First-principles data

Within r²SCAN, the C-N pair (interstitial C and interstitial N) in Rh [Fm-3m] (108-site supercell, 2.88 Å apart, sharing 2 host neighbours, C beside 6 Rh, N beside 6 Rh) (remark: not checked against measurements) is found to have a binding energy (positive for attraction) of -0.201 eV.
Interstitial W in corundum (Al2O3) (μ_tot(q = +3) = 1 μB, μ_tot(q = +2) = 2 μB, q = +3 in a metastable atomic configuration) was studied in r²SCAN (remark: one charge is never the lowest (negative U); the same atoms are lower as another defect; such barriers missed their lab check, and real ones can be far lower), where its Marcus barrier for valence-band hole capture by the +2 charge state equals 0.36 eV.
Within LDA on r2SCAN+rVV10 geometries, a free-standing (101) film of 6 cation layers cut from tetragonal (P42/nmc) ZrO2 (indexed on a 3.6 × 3.6 × 5.2 Å cell, with 2 H2O taken up on each face, doped with 2 Y for Zr and 1 O vacancy per 45 Å² cell, dopants in the outermost cation layer) (remark: the same calculation in r2SCAN+rVV10 missed its lab check) is found to have a segregation energy relative to the middle of the film (negative = favorable) of -0.601 eV per Y.
Cl migration by the interstitial mechanism in Nb [Im-3m] was studied in r²SCAN (remark: not checked against measurements), where its 3D migration energy barrier Em without zero-point correction equals 1.05 eV and its zero-point-corrected energy barrier to three-dimensional migration equals 1.03 eV.
gaseous SiCl(OMe)3 (name: chlorotrimethoxysilane) was studied in CCSD(T)//ωB97X-D3(BJ) (remark: not checked against measurements; the ion is at best metastable), where its adiabatic electron affinity equals -0.82 eV and its vertical detachment energy of the anion equals 1.96 eV.
AlBr3(pyridine) → AlBr3 + pyridine, isolated molecules (py: pyridine) was studied in CCSD(T)//ωB97X-D3(BJ) (remark: not checked against measurements), where its 0 K bond dissociation energy equals 1.75 eV.
Within r2SCAN on HSE06 geometries, a P-on-Si substitution complexed with an Y-on-Hf substitution in hafnon (HfSiO4) (charge +1, spin 1/2, about Cs symmetry, nucleus: O with 1 Si at 1.60 Å and 2 Hf at 2.13 to 2.29 Å, 2.67 Å from the atom with the most spin, mean of 2 alike) is found to have a spin density integrated over the atom's Voronoi cell of 0.058 electrons.
The band of the less bonded N-H stretch of hydrogen-bonded NH2 bonded to Hf and Si (one mode per cell) at the reacting site after the step N-H* + HfI4 → N-HfI3* + HI on β-Si3N4(0001) with surface densities of 6.0 nm⁻² for NH2 and 6.0 nm⁻² for NH (computational cell 1.5 nm² in area) was studied in r2SCAN+rVV10 (remark: such values missed their lab check in r2SCAN+rVV10; the product may have lower forms; rough for a hydrogen-bonded group), where its anharmonic frequency (Morse estimate) equals 3244 1/cm.
The reaction P-O + H2S → P-SH + H-O of one molecule with one P-O bond in B/P co-doped amorphous silica (3 B and 2 P per 14 Si, Si28B6P4O75 supercell) (at the TS of one bond taken as typical, 1.56 Å long, attacked P 4-fold coordinated by O, leaving O attached to 1 P and 1 Si at 134° from the bond) was studied in r2SCAN+rVV10 (remark: the glass is a bond-switching model; other bonds change too; the highest of 2 saddles; a higher saddle may lie on the way), where its q_Bader(attacked P) equals 3.77 e, its net Bader charge on the departing O equals -1.60 e, its AIM charge on the sulfur atom from the reactant molecule equals -0.57 e and its net Bader charge on the transferring H equals 0.66 e.
the reaction TiCpCl3* → Ti(cyclo[CCHCHCHCH])Cl3* + H* on Si-terminated C49-TiSi2(021) (axes a < c < b) was studied in r2SCAN+rVV10//rev-vdW-DF2 (remark: the same calculation in rev-vdW-DF2 missed its lab check; an adsorbed state has a lower form, perhaps behind a barrier; further bonds break past the saddle), where its barrier height from the adsorbed reactant to the transition state equals 1.05 eV.
Within HSE06, an O atom (bonded to 1 S at 1.54 Å, 1 Al at 1.87 Å and 1 In at 2.43 Å; bonded to the added S; at the interface) at an O vacancy with added S (charge +6; 0.9 Å into the amorphous InGaZnO4 from the interface) in a stack of amorphous InGaZnO4 with an amorphous Al2O3 overlayer (remark: one small model of the interface; includes a wider rearrangement of the stack; an unsure alignment; atoms move off their sites) is found to have a net charge on O from ground-state IAO population analysis of -0.81 e.
Within r2SCAN+rVV10, a neutral Sn atom on Ga's site in (111)A-oriented GaAs with a clean 2×2 surface (slab model with a 1.66 nm² lateral cell) is found to have a net atomic charge of Sn from Bader analysis, top layer of 0.55 e, a Bader atomic charge of Sn in layer 3 of 0.72 e and a QTAIM charge of the Sn atom in the fifth atomic layer of 0.83 e.
Within PBEsol, the band of the bend of OH bonded to Ga and In (mixed with the bend of NH bonded to C and Si; the lower in wavenumber of 2 such; one mode per cell) at the reacting site before the step O-SiH2(NHtBu)* + H2O → O-SiH2(OH)* + tBuNH2 (earlier: SiH2(NHtBu)2 binds at O-H and loses NHtBu as tBuNH2) on amorphous InGaZnO4 surface with 6.9 OH groups per nm² (computational cell 1.2 nm² in area) (remark: such values missed their lab check in r2SCAN+rVV10; one small patch, and a learned potential made the glass) is found to have a vibrational frequency in the harmonic approximation of 682 1/cm.
Zn2SnO4 (P4122) with 3.12% of the O sites occupied by H (1.5×10²¹ cm⁻³) (ordered neutral dopant array, site next to 3 zinc and 1 tin atoms, undoped r2SCAN cell, site symmetry 1, no spin-orbit coupling) was studied in TASK on r2SCAN geometries (remark: not checked against measurements; the mass is rough, as the band is strongly mixed), where its v_doped/v_undoped (band velocity at the Fermi surface, supercell folding corrected) equals 0.76.
Within B3LYP-D4/C-PCM, the first intermediate in the aqueous cleavage of the Ga-N bond of Ga(OH)2(H2O)-NHGa(OH)2(H2O) (a cluster model of GaN) by two HF (3 further explicit waters, etchant at 1 mol/L, its parts already together, a path on which the metal first binds the new group; at this point: with the bond whole and a new group other than water on the metal) is found to have a ∠(new ligand–central atom–leaving group) of 121 degrees.
A Ga-on-Al substitution complexed with a Hf-on-Al substitution in wurtzite AlN (charge state +1) was studied in r²SCAN (remark: such values missed their lab check), where its defect-induced change in the 1s binding energy of one nitrogen atom 1.2 Å from the center of the defect (initial-state model, relative to the perfect crystal) equals 1.06 eV, its defect-induced change in the 1s binding energy of one nitrogen atom 2.1 Å from the center of the defect (initial-state model, relative to the perfect crystal) equals 0.76 eV, its ΔEB(N 1s) relative to the perfect crystal (initial state, mean of 2 atoms 2.5 Å from the defect centre) equals 0.68 eV, its ΔEB(N 1s) relative to the perfect crystal (initial state, mean of 2 atoms 3.1 Å from the defect centre) equals 0.75 eV, its defect-induced change in the 1s binding energy of one nitrogen atom 3.4 Å from the center of the defect (initial-state model, relative to the perfect crystal) equals 0.61 eV and its defect-induced change in the 1s binding energy of one nitrogen atom 4.3 Å from the center of the defect (initial-state model, relative to the perfect crystal) equals 0.88 eV.